Calculated properties

crystal; system; method; remark; result
gaseous SiF3Cl; name: chlorotrifluorosilane; binary-encounter-Bethe (BEB) theory on Hartree-Fock orbitals with an ωB97M-V threshold; not checked against measurements; "electron-impact TICS at 200 eV 6.54 Å²; electron-impact TICS at 500 eV 4.18 Å²; electron-impact TICS at 1000 eV 2.63 Å²"
alpha-quartz GeO2; nitrogen-on-oxygen substitution, lowest formation energy configuration for each q; hybrid DFT (HSE06); "the supercell may bias an open shell's anisotropy; not checked against measurements"; "formation energy relative to the unstrained crystal at -1.5% hydrostatic volume strain, defect charge 0 7 meV; formation energy relative to the unstrained crystal at +1.5% hydrostatic volume strain, defect charge 0 -7 meV; E_form(ε_biax = -2%) − E_form(ε_biax = 0), (001) plane, q = 0 16 meV; E_form(ε_biax = +2%) − E_form(ε_biax = 0), (001) plane, q = 0 -16 meV; strain-induced shift in formation energy for the lowest-energy defect orientation, uniaxial stress along [100], -1% strain, q = 0 -4 meV; strain-induced shift in formation energy for the lowest-energy defect orientation, uniaxial stress along [100], +1% strain, q = 0 -14 meV"
near-interface Si dangling bond (back bonds: 2 N, 1 O) in Si4O5N2 on Si(001); 1.9 Å into the amorphous Si4O5N2 from interface 1, total charge 0, reaction: Si• + H2 → Si-H + H; HSE06 + transition-state theory with a kT/h prefactor; "one path at one site in one model; not checked against measurements"; "log10 of the ZPE-corrected forward rate constant in s⁻¹ at 125 °C 6.1; log10 of the ZPE-corrected forward rate constant in s⁻¹ at 400 °C 9.1"
Sr-substituted m-phase Hf0.5Zr0.5O2 (P21/c) with a Sr cation fraction of 3.12% and a compensating O-vacancy fraction of 1.56%; Zr16Hf15SrO63 SQS supercell, one configuration, matched to the polar phase's (001) plane at -2% biaxial strain, own lowest-energy orientation; DFT-PBEsol; not checked against measurements; "mean strain-clamped static permittivity, electronic plus ionic 18.6; static εzz at fixed strain, z along the film normal, the long axis along z and the twofold axis normal to z 16.0; ⟨ε∞⟩ 5.12; minimum principal static dielectric constant (clamped, constant strain) 15.7; intermediate principal low-frequency dielectric constant at constant strain, ionic plus electronic 19.7; maximum principal value of the clamped static dielectric tensor (constant strain) 20.5"
dipolar dissociation (DD) channel e⁻ + AsH2(NCO) → [NCO]⁻ + [AsH2]⁺ + e⁻ (gas phase); -; ωB97M-V//ωB97X-D3(BJ); not checked against measurements; thermochemical onset at 0 K 8.96 eV
surface reaction NH2_ads → NH_ads + H_ads on NiAl(110), Al/Ni termination; -; r2SCAN+rVV10//rev-vdW-DF2; the same calculation in rev-vdW-DF2 missed its lab check; activation energy from the adsorbed reactant 0.89 eV
polar orthorhombic (Pca21) HfO2 with Sr on 3.12% of the cation sites and compensating vacancies on 1.56% of the O sites; (111) film at -2% biaxial strain, one quasi-random Hf31SrO63 cell, uniform polarization reversal with oxygen crossing the cation planes, through Pbcm; DFT-PBEsol; "the same calculation in r2SCAN+rVV10 missed its lab check; real films switch at far lower fields"; "intrinsic Ec from the steepest slope of the path (forward) 18.6 MV/cm; Ec (intrinsic, max. path slope, backward) 21.5 MV/cm"
Cu atom inserted into amorphous Si3N4; charge state +1, averaged over cells; DD-PBE0 on r2SCAN geometries; "not checked against measurements; a learned potential made the glass; the guest binds to a flaw of the glass in some cells"; energy barrier to migrate 10 Å from the most stable site 2.53 eV